Computed values

We ran r2SCAN+rVV10 on O substituting for Se in alpha-GeSe (Pnma) (1 in 16) and found that its substitution energy is -1.24 eV. We ran PBEsol on a $\mathrm{Sr_{K}}$ center in ordered K$_{0.2}$Na$_{0.8}$I (No. 71) (1 of 5 replaced) (remark: doubtful) and found that its substitution energy is 0.93 eV.